DFT results

Compound	System	Method	Remark	Mean reaction energy per molecule [eV]
bare TiN(100)	full inhibitor layer of iodoethane (bound by EtI → C2H5* + I*), 1.78 nm² cell, 1.7 molecules per nm²	r²SCAN+rVV10	this method missed its lab check on layers' densities and losses; its electronic state is in doubt	-2.14
(2×1)-O/W(110) with 1/2 ML of O at 3-fold sites	full inhibitor layer of aniline (bound by aniline → C6H6N* + ½ H2), 1.70 nm² cell, 3.5 molecules per nm²	rev-vdW-DF2//r²SCAN+rVV10	r2SCAN+rVV10 missed its lab check on layers' densities and losses	-1.19
amorphous HfO2 with 6.7 OH per nm²	full inhibitor layer of (dimethylamino)dimethyl(3,3,3-trifluoropropyl)silane (bound by SiMe2(C2H4CF3)(NMe2) + H* → SiC5H10F3* + C2H7N), 1.19 nm² cell, 1.7 molecules per nm²	r²SCAN+rVV10	this method missed its lab check on layers' densities and losses; one patch of a glass that a learned potential made	-1.34